[r²SCAN] full-Heusler Fe2GaV, under biaxial strain of -0.75% in the (001) plane (remark: doubtful): strain energy per atom = 1.877 meV/atom
[vdW-DF-cx] 2H-tungsten(IV) sulfide (space group P6_3/mmc), +1.5% uniaxial deformation along [11-20]: strain energy per atom = 2.786 meV/atom, tension-positive uniaxial stress = 3.322 GPa
[MACE-MPA-0 (machine-learned potential)] S1 Sc2 Te1 (space group P6_3/mmc), under biaxial strain of -1.2% in the (0001) plane: strain energy per atom = 2.672 meV/atom, ⟨σ_∥⟩ (tension positive) = -1.721 GPa
[PET-MAD-S 1.6 (machine-learned potential)] Ga1 Li2 (space group Cmcm), +2% uniaxial deformation along [010]: strain energy per atom = 0.677 meV/atom, tension-positive uniaxial stress = 0.667 GPa
[PBEsol] Sr2CaPbTe4 (space group P2/m), +1.5% uniaxial strain along [001], other dimensions held: strain energy per atom = 1.589 meV/atom, tension-positive uniaxial stress = 0.975 GPa
[MACE-MPA-0 (machine-learned potential)] RuPd5 (space group P-62m), +3% uniaxial strain along [11-20]: strain energy per atom = 5.799 meV/atom, tension-positive uniaxial stress = 4.008 GPa
[r²SCAN] O12 Pb5 Sn3 (space group P1), ε_biax = +1% in the (001) plane, all other strains zero: strain energy per atom = 2.040 meV/atom, ⟨σ_∥⟩ (tension positive) = 2.145 GPa
[PBEsol] Cd2HfSnO6 (space group R3), -1.5% biaxial strain in the (0001) plane: strain energy per atom = 5.715 meV/atom, ⟨σ_∥⟩ (tension positive) = -4.904 GPa